Computed values

r2SCAN+rVV10 predicts that a random alloy of ZnSn0.75Si0.25As2 (I-42d) has a mean nearest neighbour distances (Sn–As) of 2.60 Å and a mean nearest neighbour distances (Si–As) of 2.39 Å.
r2SCAN+rVV10 predicts that a random alloy of Nb0.5Ta0.5S2 (P63/mmc) has a mean nearest neighbour distances (Nb–S) of 2.48 Å and a mean nearest neighbour distances (Ta–S) of 2.47 Å.
DFT (r2SCAN) predicts that a disordered solid solution of SrRuSbO6 (P-31m) has a mean nearest neighbour distances (Ru–O) of 1.95 Å and a mean nearest neighbour distances (Sb–O) of 1.99 Å.
r2SCAN+rVV10 predicts that a disordered solid solution of SnxSr1−xTe (x = 0.486) (Fm-3m) has a mean nearest neighbour distances (Sn–Te) of 3.23 Å and a mean nearest neighbour distances (Sr–Te) of 3.30 Å.
DFT (r2SCAN) predicts that a disordered solid solution of (AlxDy1−x)2O3 (x = 0.979) (R-3c) has a mean nearest neighbour distances (Al–O) of 1.92 Å and a mean nearest neighbour distances (Dy–O) of 2.19 Å.
DFT (r2SCAN) gives a disordered solid solution of ScxMg1−xS (x = 0.5) (Fm-3m) a mean nearest neighbour distances (Sc–S) of 2.63 Å and a mean nearest neighbour distances (Mg–S) of 2.59 Å.
r2SCAN+rVV10 gives a disordered solid solution of HgS1−xTex (x = 0.619) (P3_221) a mean nearest neighbour distances (Hg–S) of 2.43 Å and a mean nearest neighbour distances (Hg–Te) of 2.69 Å.
r2SCAN+U predicts that a disordered solid solution of GdVxGa1−xO3 (x = 0.75) (Pnma) has a mean nearest neighbour distances (V–O) of 2.02 Å and a mean nearest neighbour distances (Ga–O) of 2.00 Å.
r2SCAN+U predicts that a disordered solid solution of MgxMn1−xV2O4 (x = 0.25) (I4_1/a) has a mean nearest neighbour distances (Mg–O) of 1.98 Å and a mean nearest neighbour distances (Mn–O) of 2.03 Å.
DFT (r2SCAN) predicts that a random alloy of Zr0.625Cr0.375O2 (P21/c) has a mean nearest neighbour distances (Zr–O) of 2.14 Å and a mean nearest neighbour distances (Cr–O) of 2.02 Å.
r2SCAN+U predicts that a disordered solid solution of CaMoxMn1−xO3 (x = 0.25) (Pnma) has a mean nearest neighbour distances (Mo–O) of 1.92 Å and a mean nearest neighbour distances (Mn–O) of 1.98 Å.
DFT (r2SCAN) gives a random alloy of Hf0.233Ti0.767N (Fm-3m) a mean nearest neighbour distances (Hf–N) of 2.19 Å and a mean nearest neighbour distances (Ti–N) of 2.15 Å.
r2SCAN+rVV10 gives a disordered solid solution of PbxBa1−xTe (x = 0.486) (Fm-3m) a mean nearest neighbour distances (Pb–Te) of 3.32 Å and a mean nearest neighbour distances (Ba–Te) of 3.45 Å.
DFT (r2SCAN) predicts that a disordered solid solution of SrZrxHf1−xO3 (x = 0.125) (Pnma) has a mean nearest neighbour distances (Zr–O) of 2.10 Å and a mean nearest neighbour distances (Hf–O) of 2.08 Å.
DFT (r2SCAN) gives a disordered solid solution of FexSn1−xPt3 (x = 0.75) (Pm-3m) a mean nearest neighbour distances (Fe–Pt) of 2.76 Å and a mean nearest neighbour distances (Sn–Pt) of 2.82 Å.
r2SCAN+rVV10 predicts that a random alloy of Bi0.2As1.8Te3 (R-3m) has a mean nearest neighbour distances (Bi–Te) of 3.12 Å and a mean nearest neighbour distances (As–Te) of 2.95 Å.